First-principles data

DFT-PBEsol run on rhombohedral KRuO3(10-11) slab in R-3m, slab thickness = 8.9 Å finished: work function = 3.2 eV
PET-OMat-S (machine-learned potential) run on Rh3IrGe4 in Pm, neutral Ge-on-Ir antisite, 32-atom cell, from the pure elements finished: defect formation enthalpy ΔH_f = 1.2 eV
PBEsol+DMFT run on triclinic CrTiVSe4 in P1 finished: largest long-lived d-shell local moment in the paramagnetic state = 3.424 Bohr magnetons, largest instantaneous d-shell moment m_inst = 3.633 Bohr magnetons
SevenNet-l3i5 (machine-learned potential) run on tetragonal MgInAl in I4mm, neutral Al-on-Mg antisite, 27-atom supercell, referenced to the pure elements finished: defect formation enthalpy ΔH_f = 0.1 eV
r²SCAN+SOC run on trigonal Ti3Mn8Al in P3m1, Ti-site Hf (next to 3 Al, 12 Mn and 1 Ti), 1/9 substitution finished: D(E) averaged from about 0.4 eV below to about 0.4 eV above E_F = 1.054 states/eV per atom
DFT-r2SCAN run on tetragonal Pd2Ge in I4/mmm, Ge-site Bi, 1/8 substitution finished: D(E) averaged from about 0.4 eV below to about 0.4 eV above E_F = 0.370 states/eV per atom
HSE06+D3(BJ) run on orthorhombic ordered SnSe1.5Te0.5 in Pmn21 finished: volume = 26 Å3/atom
PET-MAD-S 1.6 (machine-learned potential) run on rhombohedral Sc3RhPt3 in R-3 finished: shear modulus (VRH average) = 19.86 GPa, Hill-averaged Young's modulus = 56.61 GPa, elastic tensor component C11 = 158.9 GPa, elastic tensor component C12 = 118.5 GPa, elastic tensor component C13 = 88.54 GPa, elastic tensor component C33 = 233.5 GPa
r²SCAN+D3(BJ) run on monoclinic HfTiV2Se8 in C2/m, sheet, 1 monolayer finished: D(E) averaged from about 0.2 eV below to about 0.2 eV above E_F = 0.274 states/eV per atom, spin polarisation near the Fermi level = 63.74 %, highest spin moment of any atom = 1.409 Bohr magnetons
DFT-HSE06 run on HfPtPb, (110) film, thickness of about 11 Å, with substitution of the outermost Pb by Si (remark: doubtful: this k-mesh is coarse for a metal) finished: work function = 4.0 eV
DFT-r2SCAN run on monoclinic NbMo4SSe9 in Cm, sheet, thickness of 2 layers finished: D(E) averaged from about 0.2 eV below to about 0.2 eV above E_F = 0.353 states/eV per atom
DFT-HSE06 run on orthorhombic Mn6Co5Ni(001) slab in Immm, slab thickness = 18.0 Å finished: magnetic moment = 2.6 Bohr magnetons per atom
MS-B86bl run on ZrTeS4 in C2/m, sheet, 1 layer finished: calculated band-gap energy = 1.4 eV
AM05+U run on tetragonal NaMnBi in P4/nmm, Bi-site As, 1/8 substitution finished: total spin moment m_s of the cell = 0.000 Bohr magnetons, highest spin moment of any atom = 4.331 Bohr magnetons
DFT-r2SCAN run on SrMg3Cu8 in P3m1, Mn substituting for Mg (next to 12 Cu and 4 Mg), 1 in 9 finished: substitutional energy = 0.4 eV
TASK run on trigonal Fr2ThI6(10-10) slab in P-3m1, slab thickness = 21.8 Å finished: ionization potential = 6.0 eV